PBE0-D3(BJ) on r2SCAN+rVV10 geometries predicts that the reaction Zr-O + H2O → Zr-OH + H-O of one molecule with one Zr-O bond in a-ZrO2 (for cleavage of one 1.99 Å bond selected for a low transition-state energy, where the attacked Zr has 6 O neighbors and the departing O has 2 Zr neighbors, with an Zr–O–Zr angle of 119°) (remark: a learned potential made the glass; the attacked bond doesn't fully break) has a calculated gap of the cell at Γ (at the transition state) of 5.87 eV and a calculated gap of the cell at Γ (in the product) of 5.83 eV.
PBE0-D3(BJ) on r2SCAN+rVV10 geometries predicts that the reaction Si-CH3 + NH3 → Si-NH2 + CH4 of one molecule with one Si-CH3 bond in amorphous Si40C44H60 (SiC:H, [H] = 42 at.%) (at one 1.86 Å bond picked for a low product, with the attacked Si bonded to 4 C, and the leaving C to 3 H and 1 Si at angles of 107°, 113° and 114° to the bond) (remark: the glass is a bond-switching model) has a calculated gap of the cell at Γ (before the molecule comes) of 4.35 eV, a calculated gap of the cell at Γ (with the molecule beside it, before it reacts) of 4.36 eV, a calculated gap of the cell at Γ (at the transition state) of 3.68 eV and a calculated gap of the cell at Γ (in the product) of 4.36 eV.
r2SCAN+rVV10 predicts that the reaction Si-C + HF → Si-F + H-C of one molecule with one Si-C bond in amorphous silicon oxycarbide with 9% C and no H (modelled as Si42C10O64) (at one 1.89 Å bond picked as typical, with the attacked Si bonded to 2 O and 2 C, and the leaving C to 4 Si at angles of 82°, 112° and 120° to the bond) (remark: the glass is a bond-switching model) has a calculated gap of the cell at Γ (before the molecule comes) of 5.29 eV, a calculated gap of the cell at Γ (with the molecule beside it, before it reacts) of 5.27 eV, a calculated gap of the cell at Γ (at the transition state) of 5.25 eV and a calculated gap of the cell at Γ (in the product) of 5.29 eV.
r2SCAN+rVV10 gives the reaction Ta-O + NH3 → Ta-NH2 + H-O of one molecule with one Ta-O bond in a-Ta2O5 (for one 1.92 Å Ta–O bond selected for low product energy, attacked Ta coordinated by 5 O, leaving O by 2 Ta, Ta–O–Ta angle 153°) (remark: a learned potential made the glass; the attacked bond doesn't fully break) a calculated gap of the cell at Γ (at the transition state) of 2.62 eV and a calculated gap of the cell at Γ (in the product) of 3.66 eV.